Q: What does binary-encounter-Bethe (BEB) theory on Hartree-Fock orbitals with an ωB97M-V threshold give for gaseous SiH(CF3) (name: hydrido(trifluoromethyl)silicon) (remark: not checked against measurements)?
A: The electron collisional ionisation rate coefficient in a Maxwellian plasma with kT_e = 2 eV is 1.6e-16 m³/s, the electron collisional ionisation rate coefficient in a Maxwellian plasma with kT_e = 3 eV is 1.3e-15 m³/s, the electron collisional ionisation rate coefficient in a Maxwellian plasma with kT_e = 5 eV is 8e-15 m³/s and the electron collisional ionisation rate coefficient in a Maxwellian plasma with kT_e = 10 eV is 4.4e-14 m³/s.

Task: estimate the binary-encounter-Bethe (BEB) theory on Hartree-Fock orbitals with an ωB97M-V threshold result for gaseous PtF (name: platinum monofluoride) (remark: not checked against measurements; its ionization threshold is unsure; Hartree-Fock's electronic state may differ from DFT's).
Answer: electron collisional ionisation rate coefficient in a Maxwellian plasma with kT_e = 2 eV 1.6e-16 m³/s, electron collisional ionisation rate coefficient in a Maxwellian plasma with kT_e = 3 eV 1.4e-15 m³/s, electron collisional ionisation rate coefficient in a Maxwellian plasma with kT_e = 5 eV 9.5e-15 m³/s and electron collisional ionisation rate coefficient in a Maxwellian plasma with kT_e = 10 eV 4.9e-14 m³/s

Task: estimate the binary-encounter-Bethe (BEB) theory on Hartree-Fock orbitals with an ωB97M-V threshold result for gaseous SiClI2 (name: chlorodiiodosilyl radical) (remark: not checked against measurements).
Answer: electron collisional ionisation rate coefficient in a Maxwellian plasma with kT_e = 2 eV 7.4e-16 m³/s, electron collisional ionisation rate coefficient in a Maxwellian plasma with kT_e = 3 eV 5.3e-15 m³/s, electron collisional ionisation rate coefficient in a Maxwellian plasma with kT_e = 5 eV 3e-14 m³/s and electron collisional ionisation rate coefficient in a Maxwellian plasma with kT_e = 10 eV 1.4e-13 m³/s

Task: estimate the binary-encounter-Bethe (BEB) theory on Hartree-Fock orbitals with an ωB97M-V threshold result for gaseous Sn(hmds)2 (name: bis(bis(trimethylsilyl)amido)tin) (remark: not checked against measurements).
Answer: electron collisional ionisation rate coefficient in a Maxwellian plasma with kT_e = 2 eV 1.3e-15 m³/s, electron collisional ionisation rate coefficient in a Maxwellian plasma with kT_e = 3 eV 1e-14 m³/s, electron collisional ionisation rate coefficient in a Maxwellian plasma with kT_e = 5 eV 6.8e-14 m³/s and electron collisional ionisation rate coefficient in a Maxwellian plasma with kT_e = 10 eV 3.7e-13 m³/s

Task: estimate the binary-encounter-Bethe (BEB) theory on Hartree-Fock orbitals with an ωB97M-V threshold result for gaseous TeS (name: tellurium monosulfide) (remark: not checked against measurements).
Answer: electron collisional ionisation rate coefficient in a Maxwellian plasma with kT_e = 2 eV 6.5e-16 m³/s, electron collisional ionisation rate coefficient in a Maxwellian plasma with kT_e = 3 eV 4.2e-15 m³/s, electron collisional ionisation rate coefficient in a Maxwellian plasma with kT_e = 5 eV 2.1e-14 m³/s and electron collisional ionisation rate coefficient in a Maxwellian plasma with kT_e = 10 eV 8.6e-14 m³/s

Task: estimate the binary-encounter-Bethe (BEB) theory on Hartree-Fock orbitals with an ωB97M-V threshold result for gaseous SnH3(vinyl) (name: trihydrido(vinyl)tin) (remark: not checked against measurements).
Answer: electron collisional ionisation rate coefficient in a Maxwellian plasma with kT_e = 2 eV 2.6e-16 m³/s, electron collisional ionisation rate coefficient in a Maxwellian plasma with kT_e = 3 eV 2.2e-15 m³/s, electron collisional ionisation rate coefficient in a Maxwellian plasma with kT_e = 5 eV 1.5e-14 m³/s and electron collisional ionisation rate coefficient in a Maxwellian plasma with kT_e = 10 eV 7.5e-14 m³/s

Task: estimate the binary-encounter-Bethe (BEB) theory on Hartree-Fock orbitals with an ωB97M-V threshold result for gaseous GaMe2(SiH3) (name: dimethyl(silyl)gallium) (remark: not checked against measurements).
Answer: electron collisional ionisation rate coefficient in a Maxwellian plasma with kT_e = 2 eV 4.1e-16 m³/s, electron collisional ionisation rate coefficient in a Maxwellian plasma with kT_e = 3 eV 3.1e-15 m³/s, electron collisional ionisation rate coefficient in a Maxwellian plasma with kT_e = 5 eV 2e-14 m³/s and electron collisional ionisation rate coefficient in a Maxwellian plasma with kT_e = 10 eV 1e-13 m³/s

Q: What does binary-encounter-Bethe (BEB) theory on Hartree-Fock orbitals with an ωB97M-V threshold give for gaseous GeCl(NH2)2 (name: diamidochlorogermanium) (remark: not checked against measurements)?
A: The electron collisional ionisation rate coefficient in a Maxwellian plasma with kT_e = 2 eV is 3.4e-16 m³/s, the electron collisional ionisation rate coefficient in a Maxwellian plasma with kT_e = 3 eV is 2.5e-15 m³/s, the electron collisional ionisation rate coefficient in a Maxwellian plasma with kT_e = 5 eV is 1.6e-14 m³/s and the electron collisional ionisation rate coefficient in a Maxwellian plasma with kT_e = 10 eV is 8e-14 m³/s.

Task: estimate the binary-encounter-Bethe (BEB) theory on Hartree-Fock orbitals with an ωB97M-V threshold result for gaseous Nb(NtBu)Cl2 (name: (tert-butylimido)dichloroniobium) (remark: not checked against measurements; Hartree-Fock's electronic state may differ from DFT's).
Answer: electron collisional ionisation rate coefficient in a Maxwellian plasma with kT_e = 2 eV 4.7e-16 m³/s, electron collisional ionisation rate coefficient in a Maxwellian plasma with kT_e = 3 eV 3.9e-15 m³/s, electron collisional ionisation rate coefficient in a Maxwellian plasma with kT_e = 5 eV 2.7e-14 m³/s and electron collisional ionisation rate coefficient in a Maxwellian plasma with kT_e = 10 eV 1.5e-13 m³/s

Q: What does binary-encounter-Bethe (BEB) theory on Hartree-Fock orbitals with an ωB97M-V threshold give for gaseous Rh(C5Me5)(CO)2 (name: dicarbonyl(pentamethylcyclopentadienyl)rhodium) (remark: not checked against measurements; Hartree-Fock's electronic state may differ from DFT's)?
A: The electron collisional ionisation rate coefficient in a Maxwellian plasma with kT_e = 2 eV is 1.4e-15 m³/s, the electron collisional ionisation rate coefficient in a Maxwellian plasma with kT_e = 3 eV is 7.8e-15 m³/s, the electron collisional ionisation rate coefficient in a Maxwellian plasma with kT_e = 5 eV is 4.3e-14 m³/s and the electron collisional ionisation rate coefficient in a Maxwellian plasma with kT_e = 10 eV is 2.2e-13 m³/s.

Q: What does binary-encounter-Bethe (BEB) theory on Hartree-Fock orbitals with an ωB97M-V threshold give for gaseous AsCl2(NHMe) (name: dichloro(methylamino)arsine) (remark: not checked against measurements)?
A: The electron collisional ionisation rate coefficient in a Maxwellian plasma with kT_e = 2 eV is 3.2e-16 m³/s, the electron collisional ionisation rate coefficient in a Maxwellian plasma with kT_e = 3 eV is 2.8e-15 m³/s, the electron collisional ionisation rate coefficient in a Maxwellian plasma with kT_e = 5 eV is 1.9e-14 m³/s and the electron collisional ionisation rate coefficient in a Maxwellian plasma with kT_e = 10 eV is 1e-13 m³/s.

Task: estimate the binary-encounter-Bethe (BEB) theory on Hartree-Fock orbitals with an ωB97M-V threshold result for gaseous SiCl2(OtBu) (name: (tert-butoxo)dichlorosilicon) (remark: not checked against measurements).
Answer: electron collisional ionisation rate coefficient in a Maxwellian plasma with kT_e = 2 eV 3.8e-16 m³/s, electron collisional ionisation rate coefficient in a Maxwellian plasma with kT_e = 3 eV 3.1e-15 m³/s, electron collisional ionisation rate coefficient in a Maxwellian plasma with kT_e = 5 eV 2.2e-14 m³/s and electron collisional ionisation rate coefficient in a Maxwellian plasma with kT_e = 10 eV 1.3e-13 m³/s

Task: estimate the binary-encounter-Bethe (BEB) theory on Hartree-Fock orbitals with an ωB97M-V threshold result for gaseous CH2FCH=CH2 (name: 3-fluoropropene) (remark: not checked against measurements).
Answer: electron collisional ionisation rate coefficient in a Maxwellian plasma with kT_e = 2 eV 1.3e-16 m³/s, electron collisional ionisation rate coefficient in a Maxwellian plasma with kT_e = 3 eV 1.1e-15 m³/s, electron collisional ionisation rate coefficient in a Maxwellian plasma with kT_e = 5 eV 7.8e-15 m³/s and electron collisional ionisation rate coefficient in a Maxwellian plasma with kT_e = 10 eV 4.5e-14 m³/s

Task: estimate the binary-encounter-Bethe (BEB) theory on Hartree-Fock orbitals with an ωB97M-V threshold result for gaseous SiBrI (name: bromoiodosilylene) (remark: not checked against measurements).
Answer: electron collisional ionisation rate coefficient in a Maxwellian plasma with kT_e = 2 eV 6.1e-16 m³/s, electron collisional ionisation rate coefficient in a Maxwellian plasma with kT_e = 3 eV 4.5e-15 m³/s, electron collisional ionisation rate coefficient in a Maxwellian plasma with kT_e = 5 eV 2.5e-14 m³/s and electron collisional ionisation rate coefficient in a Maxwellian plasma with kT_e = 10 eV 1.1e-13 m³/s

Task: estimate the binary-encounter-Bethe (BEB) theory on Hartree-Fock orbitals with an ωB97M-V threshold result for gaseous PI2 (name: phosphorus diiodide) (remark: not checked against measurements).
Answer: electron collisional ionisation rate coefficient in a Maxwellian plasma with kT_e = 2 eV 8.2e-16 m³/s, electron collisional ionisation rate coefficient in a Maxwellian plasma with kT_e = 3 eV 5.6e-15 m³/s, electron collisional ionisation rate coefficient in a Maxwellian plasma with kT_e = 5 eV 3e-14 m³/s and electron collisional ionisation rate coefficient in a Maxwellian plasma with kT_e = 10 eV 1.3e-13 m³/s

Q: What does binary-encounter-Bethe (BEB) theory on Hartree-Fock orbitals with an ωB97M-V threshold give for gaseous InCl(OH)2 (name: chlorodihydroxoindium) (remark: not checked against measurements)?
A: The electron collisional ionisation rate coefficient in a Maxwellian plasma with kT_e = 2 eV is 1.1e-16 m³/s, the electron collisional ionisation rate coefficient in a Maxwellian plasma with kT_e = 3 eV is 1.2e-15 m³/s, the electron collisional ionisation rate coefficient in a Maxwellian plasma with kT_e = 5 eV is 9.6e-15 m³/s and the electron collisional ionisation rate coefficient in a Maxwellian plasma with kT_e = 10 eV is 5.8e-14 m³/s.

Task: estimate the binary-encounter-Bethe (BEB) theory on Hartree-Fock orbitals with an ωB97M-V threshold result for gaseous SeBr (name: selenium monobromide) (remark: not checked against measurements).
Answer: electron collisional ionisation rate coefficient in a Maxwellian plasma with kT_e = 2 eV 3.4e-16 m³/s, electron collisional ionisation rate coefficient in a Maxwellian plasma with kT_e = 3 eV 2.5e-15 m³/s, electron collisional ionisation rate coefficient in a Maxwellian plasma with kT_e = 5 eV 1.5e-14 m³/s and electron collisional ionisation rate coefficient in a Maxwellian plasma with kT_e = 10 eV 6.8e-14 m³/s

Task: estimate the binary-encounter-Bethe (BEB) theory on Hartree-Fock orbitals with an ωB97M-V threshold result for gaseous SbCl3(NH3) (name: amminetrichloroantimony) (remark: not checked against measurements).
Answer: electron collisional ionisation rate coefficient in a Maxwellian plasma with kT_e = 2 eV 3.7e-16 m³/s, electron collisional ionisation rate coefficient in a Maxwellian plasma with kT_e = 3 eV 3.3e-15 m³/s, electron collisional ionisation rate coefficient in a Maxwellian plasma with kT_e = 5 eV 2.2e-14 m³/s and electron collisional ionisation rate coefficient in a Maxwellian plasma with kT_e = 10 eV 1.2e-13 m³/s

Q: What does binary-encounter-Bethe (BEB) theory on Hartree-Fock orbitals with an ωB97M-V threshold give for gaseous Mo(allyl)3 (name: tris(allyl)molybdenum) (remark: not checked against measurements; Hartree-Fock's electronic state may differ from DFT's)?
A: The electron collisional ionisation rate coefficient in a Maxwellian plasma with kT_e = 2 eV is 1.5e-15 m³/s, the electron collisional ionisation rate coefficient in a Maxwellian plasma with kT_e = 3 eV is 8.7e-15 m³/s, the electron collisional ionisation rate coefficient in a Maxwellian plasma with kT_e = 5 eV is 4.6e-14 m³/s and the electron collisional ionisation rate coefficient in a Maxwellian plasma with kT_e = 10 eV is 2.1e-13 m³/s.

Q: What does binary-encounter-Bethe (BEB) theory on Hartree-Fock orbitals with an ωB97M-V threshold give for gaseous NMe3 (name: trimethylamine) (remark: not checked against measurements)?
A: The electron collisional ionisation rate coefficient in a Maxwellian plasma with kT_e = 2 eV is 3.2e-16 m³/s, the electron collisional ionisation rate coefficient in a Maxwellian plasma with kT_e = 3 eV is 2.1e-15 m³/s, the electron collisional ionisation rate coefficient in a Maxwellian plasma with kT_e = 5 eV is 1.3e-14 m³/s and the electron collisional ionisation rate coefficient in a Maxwellian plasma with kT_e = 10 eV is 7e-14 m³/s.

Task: estimate the binary-encounter-Bethe (BEB) theory on Hartree-Fock orbitals with an ωB97M-V threshold result for gaseous SiF3(hfac) (name: trifluoro(hexafluoroacetylacetonato)silane) (remark: not checked against measurements).
Answer: electron collisional ionisation rate coefficient in a Maxwellian plasma with kT_e = 2 eV 6.5e-17 m³/s, electron collisional ionisation rate coefficient in a Maxwellian plasma with kT_e = 3 eV 7.6e-16 m³/s, electron collisional ionisation rate coefficient in a Maxwellian plasma with kT_e = 5 eV 7.9e-15 m³/s and electron collisional ionisation rate coefficient in a Maxwellian plasma with kT_e = 10 eV 6.7e-14 m³/s

Q: What does binary-encounter-Bethe (BEB) theory on Hartree-Fock orbitals with an ωB97M-V threshold give for gaseous Sn(NMe2)4 (name: tetrakis(dimethylamido)tin (TDMASn)) (remark: not checked against measurements)?
A: The electron collisional ionisation rate coefficient in a Maxwellian plasma with kT_e = 2 eV is 1.3e-15 m³/s, the electron collisional ionisation rate coefficient in a Maxwellian plasma with kT_e = 3 eV is 8.3e-15 m³/s, the electron collisional ionisation rate coefficient in a Maxwellian plasma with kT_e = 5 eV is 4.7e-14 m³/s and the electron collisional ionisation rate coefficient in a Maxwellian plasma with kT_e = 10 eV is 2.4e-13 m³/s.

Q: What does binary-encounter-Bethe (BEB) theory on Hartree-Fock orbitals with an ωB97M-V threshold give for gaseous BCl2(OH) (name: dichloro(hydroxy)borane) (remark: not checked against measurements)?
A: The electron collisional ionisation rate coefficient in a Maxwellian plasma with kT_e = 2 eV is 9.7e-17 m³/s, the electron collisional ionisation rate coefficient in a Maxwellian plasma with kT_e = 3 eV is 1.1e-15 m³/s, the electron collisional ionisation rate coefficient in a Maxwellian plasma with kT_e = 5 eV is 9.1e-15 m³/s and the electron collisional ionisation rate coefficient in a Maxwellian plasma with kT_e = 10 eV is 5.5e-14 m³/s.

Task: estimate the binary-encounter-Bethe (BEB) theory on Hartree-Fock orbitals with an ωB97M-V threshold result for gaseous AsH2Br (name: bromoarsine) (remark: not checked against measurements).
Answer: electron collisional ionisation rate coefficient in a Maxwellian plasma with kT_e = 2 eV 3e-16 m³/s, electron collisional ionisation rate coefficient in a Maxwellian plasma with kT_e = 3 eV 2.4e-15 m³/s, electron collisional ionisation rate coefficient in a Maxwellian plasma with kT_e = 5 eV 1.5e-14 m³/s and electron collisional ionisation rate coefficient in a Maxwellian plasma with kT_e = 10 eV 7.2e-14 m³/s